Computed values

Within harmonic transition-state theory on optB88-vdW//rev-vdW-DF2, *CH₂C(O)CHN(CH₂)CH₂O → *CH₂N(CH₂)CHC(CH₂)O + *O over Cu(111) (remark: the same calculation in rev-vdW-DF2 missed its lab check on barriers) is found to have a lg(k_fwd/s⁻¹) at 200 °C of 6.4, a lg(k_fwd/s⁻¹) at 300 °C of 7.5, a lg(k_fwd/s⁻¹) at 400 °C of 8.3 and a log10 of the reverse rate constant in s⁻¹ at 300 °C, per site at unit coverages of 11.6.
Within PBE0-D3(BJ)/SMD//B3LYP-D4 with no outer waters, the aqueous conversion of [TiOCl2(OH)(H2O)2]⁻ (distorted octahedral, singlet) to [TiOCl2(OH)]⁻ (tetrahedral, singlet) (water gained or lost referenced to the liquid) (remark: not checked against measurements) is found to have a standard-state Gibbs free energy change (25 °C) of -19.4 kJ mol⁻¹.
Within ωB97M-V/SMD//B3LYP-D4, the intermediate in the aqueous cleavage of the Sn-O bond of Sn(CH3)(OH)2-OSn(OH)2CH3 (a cluster model of a tin-oxo resist) by H2SO4 (3 further explicit waters, etchant at 1 mol/L, its parts already together, a path on which the metal first binds the new group; at this point: with the bond whole and a new group other than water on the metal) is found to have a Wiberg bond index of the Sn–O bond to the leaving group of 0.40, a net atomic charge of the tin centre from intrinsic atomic orbitals of 1.83 e and an IAO charge on the leaving O of -0.84 e.
an unsupported 6-cation-layer Hf₀.₅Zr₀.₅O₂ (001) slab cleaved from the tetragonal P42/nmc phase (indexing cell: 3.6 × 3.6 × 5.2 Å, cation order: alternating Hf/Zr planes, adsorbates: none) was studied in one-shot HSE06 on r2SCAN+rVV10 orbitals and geometries (remark: not checked against measurements; the k-mesh can miss a band edge), where its electron affinity from the bulk CBM, averaged over both surfaces equals 2.89 eV.
gaseous CH3C(CH2)NCCH2 (N₂ bath gas at 100 Pa, reactant at 10 Pa) was studied in unimolecular rate theory on PBE0-D3(BJ) (remark: the same calculation in ωB97M-V missed its lab check on main-group rates; faster routes may be missing), where its log10 of an upper bound on the total one-step unimolecular decomposition rate in s⁻¹ at 100 °C equals -19.4, its log10 of an upper bound on the total one-step unimolecular decomposition rate in s⁻¹ at 200 °C equals -11.1, its log10 of an upper bound on the total one-step unimolecular decomposition rate in s⁻¹ at 300 °C equals -5.8, its log10 of an upper bound on the total one-step unimolecular decomposition rate in s⁻¹ at 400 °C equals -2.1 and its conservative (lower-bound) decomposition temperature, total one-step unimolecular rate of 0.01 s⁻¹ equals 405 °C.
V_O with 2 added F near the a-HfO₂/a-In₂O₃ interface (6.5 Å into the a-In₂O₃ from interface 1) was studied in HISS (remark: one site in one model; the same calculation in HSE06 missed its lab check), where its E(+1/0) − E_V, with E_V of amorphous In₂O₃ equals 1.40 eV.
An H atom (of a hydroxyl; nearest O at 0.975 and 2.02 Å; its O has Ga at 1.88 Å (which has 4 O), Ga at 2.00 Å (5 O)) at interstitial H (charge -1; as a hydroxyl; nearest metals Ga at 2.4 Å, Ga at 2.6 Å, Ga at 2.6 Å, Ga at 2.8 Å and Zn at 2.8 Å) in amorphous oxide of Ga and Zn in the atomic ratio 5:1 was studied in LAK on r2SCAN geometries (remark: such values missed their lab check, which had only other elements; a learned potential made the glass; it may ionize in a larger cell; metals trap two of the electrons, and in HSE06 such forms are almost never as stable as charge +1; includes a lasting rearrangement of the glass), where its C_Q(²H) equals 0.262 MHz and its asymmetry parameter of the nuclear quadrupole interaction equals 0.09.
Within PBE0-D3(BJ)//ωB97X-D3(BJ), dissociative ionization of gaseous RuF₃(OH) by electron impact to give RuF₃ + OH⁺ + 2 e⁻ (remark: not checked against measurements; a ground state's spin is unsure) is found to have a thermochemical onset at 0 K of 15.68 eV.
the reaction TiBr4* + SiH3* → TiBr3* + SiH3Br* on Si-terminated TiSi(210) (axes b < c < a) was studied in harmonic transition-state theory on r2SCAN+rVV10//rev-vdW-DF2 (remark: the same calculation in rev-vdW-DF2 missed its lab check on barriers), where its log10 of the reverse rate constant in s⁻¹ at 300 °C, per site at unit coverages equals 4.0.
the elementary step CH₃NC(CH₃)(O)NCH₃* → Me-amd* + O* on Ir(111) (Me-amd = N,N'-dimethylacetamidinate) (Me-amd: N,N'-dimethylacetamidinate) was studied in harmonic transition-state theory on rev-vdW-DF2 (remark: this method missed its lab check on barriers), where its lg(k_fwd/s⁻¹) at 200 °C equals 8.7, its lg(k_fwd/s⁻¹) at 300 °C equals 9.4, its lg(k_fwd/s⁻¹) at 400 °C equals 9.9 and its log10 of the reverse rate constant in s⁻¹ at 300 °C, per site at unit coverages equals 1.2.
gaseous AsH2(NH2)⁺ (doublet, cation of: aminoarsine) was studied in ωB97X-D3(BJ), where its ZPE equals 1.141 eV, its minimum harmonic frequency ω_min equals 408 cm⁻¹ and its highest harmonic frequency equals 3639 cm⁻¹.
A Ga atom (bonded to 4 O; 3.59 Å from the defect) at interstitial H (charge -1; as H on metal; nearest metals Ga at 1.5 Å, Ga at 2.7 Å, In at 2.8 Å, Ga at 3.0 Å and Ga at 3.0 Å) in amorphous 1:2:1 indium-gallium-zinc oxide was studied in r2SCAN (remark: such values missed their lab check; a learned potential made the glass; usually not the lowest form at this charge; includes a lasting rearrangement of the glass), where its ⁷¹Ga NMR quadrupolar coupling parameter C_Q equals 19.1 MHz and its asymmetry parameter of the nuclear quadrupole interaction equals 0.12.
Within rev-vdW-DF2, CH₂NCH adspecies on the Si termination of tetragonal WSi₂(112) is found to have a nearest-neighbour C_ads–Si_surf distance of 1.91 Å, a nearest-neighbour N_ads–Si_surf distance of 1.87 Å, a carbon–hydrogen bond length in the adsorbate of 1.10 Å and a longest C-N bond length in the adsorbate of 1.47 Å.
Within r2SCAN, vacancy-mediated Ni diffusion in copper dialuminide in I4/mcm, tetragonal (replacing aluminum, with an aluminum-site vacancy as its partner) (remark: not checked against measurements; activation energies built on it missed their lab check) is found to have an activation energy for migration within the (001) plane of 0.90 eV, an upper bound on the migration barrier for three-dimensional diffusion of 0.92 eV and a maximum saddle-point energy of the dopant-moving jumps, with the lowest dopant–vacancy pair as zero of 0.90 eV.
a single Rh adatom on Rh(111) with a 3:1 Rh:Au mixed surface layer was studied in r2SCAN+rVV10 (remark: not checked against measurements; functionals disagree on its spin; the slab's magnetism may be an artefact; the added element's arrangement is assumed), where its E_a for hopping along the fast-diffusion direction equals 0.603 eV.
The etch step (*Si)CF3 + HF(g) → *SiF + CHF3(g) (HF breaking the last C-Si back bond; once the site has reacted with 2 F2; C in place of the reacting Si atom) on Si(100)-(2×1), with one F on each dimer atom (1.18 nm² cell) was studied in r2SCAN+rVV10 (remark: this method missed its lab check on barriers), where its activation energy from the adsorbed state equals 1.93 eV, its barrier height relative to the separated reactants equals 1.54 eV and its overall activation barrier including desorption (largest uphill energy difference from any state to a later one) equals 1.93 eV.